Calculated properties

At the hybrid DFT (HSE06) level, K<sub>2</sub>CdSnS<sub>4</sub> (C2, monoclinic) shows a calculated smallest direct gap of 3.017 eV. At the hybrid DFT (HSE06) level, Ba2CaF6 (Immm) (on the lattice of Ba2PbF6) shows a calculated smallest direct gap of 8.410 eV. According to DFT (PBEsol), CaWSe<sub>4</sub> (I4<sub>1</sub>/a, tetragonal) has a calculated smallest direct gap of 0.373 eV. At the SCAN+rVV10 level, InGaTe<sub>3</sub> (Cmc2<sub>1</sub>, orthorhombic) (+3% [100] uniaxial strain) shows a calculated smallest direct gap of 0.696 eV. At the r²SCANh level, ordered CsCl<sub>0.5</sub>Br<sub>0.5</sub> (P4/mmm, tetragonal) shows a calculated smallest direct gap of 5.713 eV. At the WC level, Na<sub>2</sub>HgCl<sub>4</sub> (Cmmm, orthorhombic) shows a calculated smallest direct gap of 2.800 eV. According to hybrid DFT (HSE06), LiZn<sub>2</sub>ScO<sub>4</sub> (I-42m, tetragonal) (in the unit cell of LiZn<sub>2</sub>AlO<sub>4</sub>) has a calculated smallest direct gap of 4.847 eV. At the hybrid DFT (HSE06) level, SnGe3O4 (P1) shows a calculated smallest direct gap of 2.808 eV. According to PBEsol0+SOC, ordered Si<sub>0.5</sub>Ge<sub>0.1</sub>Sn<sub>0.4</sub> (I-4m2, tetragonal) has a calculated smallest direct gap of 1.276 eV. At the BLYP level, K<sub>2</sub>AgRhF<sub>6</sub> (Fm-3m, cubic) shows a calculated smallest direct gap of 1.312 eV. According to r²SCAN+D4, BaSrB<sub>2</sub>Se<sub>5</sub> (P1, triclinic) has a calculated smallest direct gap of 2.414 eV. According to DFT (r2SCAN), BeCdGe<sub>2</sub>As<sub>4</sub> (I-4, tetragonal) (+2% [001] uniaxial strain) has a calculated smallest direct gap of 0.611 eV.